compound, symmetry, functional, direct absorption edge (α = 1 μm⁻¹) [eV], calculated absorption edge offset above Eg [eV], direct absorption edge (α = 10 μm⁻¹) [eV], optical absorption coefficient for vertical transitions at a wavelength of 589 nm [per μm], maximum theoretical PV efficiency for a 0.5-micrometer-thick absorber (direct absorption only) [%]
Ca2OSe, P4/nmm, r2SCAN shifted to the HSE06 gap, 4.01, 0.49, 4.52, 0.00, 0.1